Simulation summary

When a Zn atom (bonded to 4 O and 1 H; to 4 O without the defect; 1.81 Å from the defect) at an O vacancy holding two H (charge 0; as two H on metals; the missing O was bonded to 3 In and 1 Ga; nearest metals Ga at 1.9 Å, In at 2.3 Å, In at 2.4 Å, In at 2.8 Å and In at 3.6 Å) in a-InGaZnO4 at a low density of 5.53 g/cm³ is calculated with HSE06 on r2SCAN geometries (remark: such values missed their lab check; a learned potential made the glass; includes a lasting rearrangement of the glass; the sign means little, as η is near 1), the ⁶⁷Zn quadrupolar coupling constant C_Q is 7.1 MHz.